Computed values

## IrAl(110) slab with one N atom substituted at the Al site 4.4 Å below its Al/Ir-terminated surface, N relaxes off the site
BEEF-vdW on rescaled rev-vdW-DF2 geometries results
remark: the same calculation in rev-vdW-DF2 missed its lab check on pure metals
substitutional impurity formation energy (μ_N set by gaseous NH$_{3}$ minus 3/2 H$_{2}$, μ_Al by bulk solid Al): 6.13 eV

## substitutional C atom in the top layer of W(110), C relaxes off the site
BEEF-vdW on rescaled rev-vdW-DF2 geometries results
remark: the same calculation in rev-vdW-DF2 missed its lab check on pure metals
substitution energy of C for W (C referenced to gas-phase CH$_{4}$ minus 2 H$_{2}$, W to solid W): 2.56 eV
segregation energy relative to the equivalent site 4.4 Å below the surface (negative if this site is favored): -1.84 eV

## iodine replacing one aluminum atom in the outermost layer of the (110) surface of RhAl terminated by aluminum and rhodium, I relaxes off the site
RPBE on rescaled rev-vdW-DF2 geometries results
remark: the same calculation in rev-vdW-DF2 missed its lab check on pure metals
substitution energy of I for Al (I referenced to gas-phase HI minus ½ H$_{2}$, Al to solid Al): 1.02 eV
segregation energy relative to the equivalent site 4.3 Å below the surface (negative if this site is favored): -5.52 eV

## Mo in place of one Si atom in the top plane of the Si-terminated ZrSi2(021) surface, axes c < a < b
BEEF-vdW on rescaled rev-vdW-DF2 geometries results
remark: the same calculation in rev-vdW-DF2 missed its lab check on pure metals
E$_{f}$(Mo_Si) with respect to solid Mo and Si: 2.56 eV
segregation energy relative to the equivalent site 5.6 Å below the surface (negative if this site is favored): 0.61 eV

## F in place of one Rh atom 2.2 Å below the Rh(111) surface
BEEF-vdW on rescaled rev-vdW-DF2 geometries results
remark: the same calculation in rev-vdW-DF2 missed its lab check on pure metals
substitution energy of F for Rh (F referenced to gas-phase HF minus ½ H$_{2}$, Rh to solid Rh): 3.44 eV
segregation energy relative to the equivalent site 4.3 Å below the surface (negative if this site is favored): -0.23 eV

## substitutional lanthanum on an titanium site in a-TiN, mean over sites
r2SCAN results
remark: not checked against measurements; a learned potential made the glass
E$_{sub}$ with μ_La and μ_Ti set to the bulk elements: 1.78 eV

## single Pt-for-Ti substitution 4.5 Å deep in the Si-terminated C49-TiSi$_{2}$(021) slab, axes a < c < b, Pt relaxes off the site
rev-vdW-DF2 results
remark: this method missed its lab check on pure metals; the real surface would probably be partly covered by its own adatoms
E$_{f}$(Pt_Ti) with respect to solid Pt and Ti: 2.41 eV

## MnP-type RhSi(011) slab with one Ti-for-Si substitution 4.2 Å from its Si-terminated surface, axes b < a < c
r2SCAN+rVV10 on rescaled rev-vdW-DF2 geometries results
remark: the same calculation in rev-vdW-DF2 missed its lab check on pure metals
E$_{f}$(Ti_Si) with respect to solid Ti and Si: 1.13 eV

## single Al impurity on a subsurface Ni site 4.0 Å deep in ferromagnetic Ni(111)
r2SCAN+rVV10 on rescaled rev-vdW-DF2 geometries results
remark: the same calculation in rev-vdW-DF2 missed its lab check on pure metals
reaction energy for substituting Al for Ni, consuming solid Al and forming ferromagnetic solid Ni: -1.44 eV

## substitutional Sn impurity at a lattice site 0.7 Å beneath the (10-10) surface of Ru, Sn relaxes off the site
rev-vdW-DF2 results
remark: this method missed its lab check on pure metals
E$_{sub}$ (Sn replacing Ru, solid α-Sn and solid Ru references): -1.33 eV
segregation energy relative to the equivalent site 4.6 Å below the surface (negative if this site is favored): -2.16 eV

## Ru substituting for one Si atom at a depth of 1.4 Å in Si-terminated NiSi$_{2}$(111)
rev-vdW-DF2 results
remark: this method missed its lab check on pure metals
E$_{f}$(Ru_Si) with respect to solid Ru and Si: 0.65 eV
segregation energy relative to the equivalent site 4.6 Å below the surface (negative if this site is favored): 0.43 eV

## Al$_{3}$Ta(110) slab with one W atom substituted at the Ta site 4.0 Å below its Al-terminated surface
BEEF-vdW on rescaled rev-vdW-DF2 geometries results
remark: the same calculation in rev-vdW-DF2 missed its lab check on pure metals
E$_{f}$(W_Ta) with respect to solid W and Ta: 0.59 eV

## one Ag-for-Si substitution 2.5 Å deep in tetragonal WSi$_{2}$(112) with Si termination
BEEF-vdW on rescaled rev-vdW-DF2 geometries results
remark: the same calculation in rev-vdW-DF2 missed its lab check on pure metals
E$_{f}$(Ag_Si) with respect to solid Ag and Si: 3.05 eV
segregation energy relative to the equivalent site 4.4 Å below the surface (negative if this site is favored): -0.11 eV

## single Hf-for-Si substitution in the terminating Si plane of PtSi(011), axes b < a < c
RPBE on rescaled rev-vdW-DF2 geometries results
remark: the same calculation in rev-vdW-DF2 missed its lab check on pure metals
E$_{f}$(Hf_Si) with respect to solid Hf and Si: 0.37 eV
segregation energy relative to the equivalent site 5.1 Å below the surface (negative if this site is favored): 0.20 eV

## NiSi(111) slab with one Zr atom substituted at the Ni site 0.3 Å below its Ni/Si-terminated surface, axes b < a < c, Zr relaxes off the site
BEEF-vdW on rescaled rev-vdW-DF2 geometries results
remark: the same calculation in rev-vdW-DF2 missed its lab check on pure metals; a host atom moved far off its site
reaction energy for substituting Zr for Ni, consuming solid Zr and forming ferromagnetic solid Ni: -0.30 eV

## Ni-terminated δ-Ni$_{2}$Si(100) with C substituted for one Si atom 3.5 Å below the surface, axes b < a < c
r2SCAN+rVV10 on rescaled rev-vdW-DF2 geometries results
remark: the same calculation in rev-vdW-DF2 missed its lab check on pure metals; the clean slab may be magnetic
substitution energy of C for Si (C referenced to gas-phase CH$_{4}$ minus 2 H$_{2}$, Si to solid Si): 4.46 eV